Formula  Symmetry  Case  Method  Remark  Highest phonon wavenumber at q = 0 (without LO–TO splitting) [cm^-1]
Zn2Cd2SeTe3  C2  on the lattice of Zn2Cd2STe3  HSE06  without LO-TO splitting  208
Ti6Ga2N  I4/mmm  -  PBEsol  without LO-TO splitting  595
Pb2STe  R-3m  -  PBEsol  without LO-TO splitting  166
rhombohedral ordered RbBr0.5I0.5  R-3m  -  r²SCAN  without LO-TO splitting  89
orthorhombic Sr2Zn4GaSnGe2  Amm2  -  PBEsol  without LO-TO splitting  243
BaBeSbH  P3m1  -  PET-OMat-S (machine-learned potential)  without LO-TO splitting  1501
GdCuO2  P63/mmc  -2% biaxial strain in the (0001) plane  HSE06  without LO-TO splitting  726
rhombohedral K2ScTlI6  R3  -  PET-OMAD-S (machine-learned potential)  without LO-TO splitting  185
tetragonal HfAuAg2  I4/mmm  -  PET-OMat-S (machine-learned potential)  without LO-TO splitting  160
tetragonal ordered Sr0.5Ca0.5HfN2  P4mm  +1.6% equibiaxial strain in (001), other strain components zero  r²SCAN+D3(BJ)  without LO-TO splitting  752
Y2BiTe  R-3m  -  HSE06  without LO-TO splitting  163
tetragonal CuAu2InSb2  P-4m2  -  PBEsol  without LO-TO splitting  160
orthorhombic Hf3BN2  Immm  -  HSE06  without LO-TO splitting  688
rhombohedral aluminum  R-3m  -  HSE06  without LO-TO splitting  436
tetragonal RuAl2  I4/mmm  -  PBEsol  without LO-TO splitting  447
monoclinic YAsS2  Cm  -  PET-MAD-S 1.6+D3(BJ) (machine-learned potential)  without LO-TO splitting  369
tetragonal copper(I) tetraiodomercurate(II)  -  -  r²SCAN  without LO-TO splitting  136
δ-Pd2Al3  P-3m1  +2% equibiaxial strain in (11-20), other strain components zero  EAM (force field)  without LO-TO splitting  282
tetragonal LaRh2B2C  I4/mmm  -  HSE06  without LO-TO splitting  1234
tetragonal ordered ScTa0.5Nb0.5Ge  P-4m2  -  PBEsol  without LO-TO splitting  252
tetragonal TaAgNi2  I4/mmm  -  PBEsol  without LO-TO splitting  235
tetragonal ZrTiAg  I4mm  -  LDA  without LO-TO splitting  257
monoclinic GaSb3Se3Te3  Pm  -  rVV10  without LO-TO splitting  186
monoclinic PtAu3  C2/m  biaxial ε∥ = -1.2%, (001) plane  r²SCAN  without LO-TO splitting  167